[PBE] Re2Ru3Pd3 (P-1): density of states within about 0.4 eV of the Fermi energy = 1.077 states/eV per atom
[vdW-DF-cx] monoclinic Pt3NiGeSi3 (Pm, monoclinic), H_{i}^× center, 32 atoms per supercell: density of states within about 0.4 eV of the Fermi energy = 0.293 states/eV per atom
[PBEsol] orthorhombic WMoN2 (Pmm2, orthorhombic): density of states within about 0.4 eV of the Fermi energy = 0.526 states/eV per atom
[rSCAN] TiH (Fm-3m): density of states within about 0.4 eV of the Fermi energy = 0.763 states/eV per atom
[WC] orthorhombic AuAg9In2 (Cmmm, orthorhombic): density of states within about 0.4 eV of the Fermi energy = 0.295 states/eV per atom
[PBE] TaW2N3 (Amm2), under -1.5% of biaxial strain in the (100) plane ({0001} on the underlying hexagonal axes): density of states within about 0.4 eV of the Fermi energy = 0.422 states/eV per atom
[PBEsol] tetragonal ZrTaC2 (P4/mmm, tetragonal) (remark: doubtful): density of states within about 0.4 eV of the Fermi energy = 0.286 states/eV per atom, enthalpy of mixing ΔH_mix from the Fm-3m end members TaC and ZrC = -6.027 meV/atom
[LDA] hexagonal NbMoSe4 (P-6m2, hexagonal), V_{Mo}^× center, 24 atoms per supercell: density of states within about 0.4 eV of the Fermi energy = 0.738 states/eV per atom
[LDA] monoclinic W3MoTe8 (Pm, monoclinic), Sb_{Te} center (site 8 of 8), sublattice concentration 1/16: density of states within about 0.4 eV of the Fermi energy = 0.311 states/eV per atom
[r²SCAN] tetragonal ThRu2Ge2 (I4/mmm, tetragonal): density of states within about 0.4 eV of the Fermi energy = 0.433 states/eV per atom
[LDA] orthorhombic ThReB4 (Cmmm, orthorhombic), W_{Re} center, sublattice concentration 1/4: density of states within about 0.4 eV of the Fermi energy = 0.313 states/eV per atom
[PBE] rutile MoO2 (P42/mnm): density of states within about 0.4 eV of the Fermi energy = 0.420 states/eV per atom, spin polarization near E_F = 54.80 %, highest spin moment of any atom = 1.810 μ_B
[LDA] rhombohedral WSiC2 (R3m, rhombohedral), B_{Si} center, sublattice concentration 1/7: density of states within about 0.4 eV of the Fermi energy = 0.358 states/eV per atom
[rev-vdW-DF2] beta-Ti3Au (Pm-3n, cubic), Hf_{Ti} center, dopant: Hf, 8.33%: density of states within about 0.4 eV of the Fermi energy = 1.095 states/eV per atom
[PBEsol] orthorhombic FeNiB2 (Pmn2_1, orthorhombic), S_{B} center (next to 2 B, 3 Fe and 4 Ni), sublattice concentration 1/16: density of states within about 0.4 eV of the Fermi energy = 0.521 states/eV per atom
[PBE] orthorhombic Fe6Co3PdNi2 (Cmmm, orthorhombic), Ru_{Fe} center (next to 4 Co, 4 Fe and 4 Ni), dopant: Ru, 16.7%: density of states within about 0.4 eV of the Fermi energy = 1.100 states/eV per atom, spin polarization near E_F = -9.26 %, M_tot per cell = 17.54 μ_B, highest spin moment of any atom = 2.615 μ_B